DFT results

[PBEsol] Hg2Cd3Se4Te (space group Imm2), (100) biaxial strain, ε = +1%: strain-induced change in total energy = 1.212 meV/atom, direction-averaged in-plane stress σ_ip (positive for tension) = 0.721 GPa